| Crystal | Space group | Case | Theory | Remark | Average change in silicon 2p binding energy from its perfect-crystal value for 2 atoms 1.8 Å from the defect center (initial-state approximation) [eV] | Si 2p binding energy shift relative to defect-free bulk in the initial-state approximation (single atom 2.6 Å from the defect centre) [eV] | Si 2p binding energy shift relative to defect-free bulk in the initial-state approximation (single atom 2.9 Å from the defect centre) [eV] | Si 2p binding energy shift relative to defect-free bulk in the initial-state approximation (single atom 3.0 Å from the defect centre) [eV] | Si 2p binding energy shift relative to defect-free bulk in the initial-state approximation (single atom 3.1 Å from the defect centre) [eV] | Average change in silicon 2p binding energy from its perfect-crystal value for 2 atoms 4.5 Å from the defect center (initial-state approximation) [eV] |
|---|---|---|---|---|---|---|---|---|---|---|
| 4H-SiC | P63mc | Cl on C's site next to interstitial O, 4H polytype, charge -1, on the C site with 4 Si at 1.89 Å | r2SCAN | such values missed their lab check; the frozen core may make Si's shifts 10 to 20% too large | 0.26 | 0.40 | -0.06 | -0.18 | -0.98 | -0.57 |